Calculated properties

Q: What does DFT-r2SCAN give for the (001) surface of LiCdBO3 (P-1) (5.5 Å film)?
A: The ionization potential (IP) is 6.16 eV.

Q: What does DFT-PBEsol give for GaB2As2Sb(100) (Imm2) (7.1 Å film)?
A: The ionization potential (IP) is 4.70 eV.

Task: estimate the DFT-r2SCAN result for ordered Mg0.5Zn0.5SiN2 (I-4).
Answer: mean atomic volume 10.4 Å³ per atom

Task: estimate the PET-OMat-S (machine-learned potential) result for Pt2Cu5Ge (Pbam).
Answer: lowest Γ-point phonon frequency excluding acoustic modes (imaginary reported as negative) 51.58 cm⁻¹

Q: What does PET-OMat-S (machine-learned potential) give for VCr7(100) (I4/mmm) (6.0 Å film)?
A: The surface energy γ is 3.19 J/m2.

Q: What does EAM (force field) give for Co8NiAg (P3m1)?
A: The elastic stiffness coefficient c44 is 52.74 GPa and the Poisson's ratio (Hill) is 0.345.

Q: What does DFT-r2SCAN give for BiSbGeO5 (Cm)?
A: The average distance from Bi to its 6 nearest neighbors is 2.390 angstrom and the average distance from Sb to its 6 nearest neighbors is 2.331 angstrom.

Task: estimate the DFT-r2SCAN result for a neutral Rh vacancy in Sr2LaRh (Cm) (36-atom cell).
Answer: DOS within ~0.4 eV of EF 0.852 states/eV per atom

Q: What does AM05 give for Y_Hf in ferroelectric orthorhombic HfO2 (6.25% Y) (remark: doubtful: the moment doesn't fit the electron count, so bands are partly filled on this k-mesh)?
A: The calculated largest gap near EF is 4.303 eV and the calculated highest occupied to lowest unoccupied eigenvalue gap is 0.000 eV.
Measurements on undoped HfO2 (phase not stated) find a band gap of 5.8 eV.

Task: estimate the vdW-DF result for Ti3Nb2 (I4/mmm).
Answer: DOS within ~0.4 eV of EF 1.597 states/eV per atom

Q: What does DFT-r2SCAN give for Ir2Ag3PtNi2Al8 (Amm2)?
A: The mean atomic volume is 14.1 Å³ per atom.

Task: estimate the PET-OMat-S (machine-learned potential) result for Ni6AgBi (P4/mmm).
Answer: mean atomic volume 13.1 Å³ per atom

Task: estimate the HLE17 result for ordered K0.5Rb1.5NaIrBr6 (Cm).
Answer: calculated band gap 2.13 eV

Q: What does DFT-PBEsol give for triclinic CuWO4(100) (4.6 Å film) (remark: not the ground state)?
A: The surface energy γ is 2.59 J/m2.

Task: estimate the DFT-r2SCAN result for AgCuF6(10-10) (R-3) (4.5 Å film) (remark: doubtful).
Answer: surface energy γ 0.55 J/m2

Task: estimate the DFT-HSE06 result for orthorhombic CaNbO3 (remark: doubtful: it includes the strain energy of another functional's geometry).
Answer: formation energy -2.84 eV/atom